First-principles data

formula & space group & case & functional & remark & result & observed \\
\hline
V$_2$H & I4$_1$/amd & (001) in-plane biaxial strain of -1% & r²SCAN & doubtful & energy difference ΔE with respect to the unstrained lattice 2.128 meV atom⁻¹ & - \\
Ba$_2$CaSn$_3$O$_9$ & P$\bar{3}$m1 & - & r²SCAN & - & average electron effective mass 0.21 m_0 & - \\
MoS$_2$ & - & ultrathin sheet, under an in-plane biaxial strain of -2.4% & GGA-PBEsol & - & E$_{vac}$ − E$_{VBM}$ 5.83 eV & - \\
ordered Mg$_{0.5}$Zn$_{0.5}$O & C2/m & - & GGA-PBE & - & calculated E$_g$ 2.28 eV & Mg0.5Zn0.5O (alloy): band gap 4.5 eV (film) \\